CoMoSi(110) (F-43m), 9.7 Å film by DFT-PBEsol -> electron work function 4.75 eV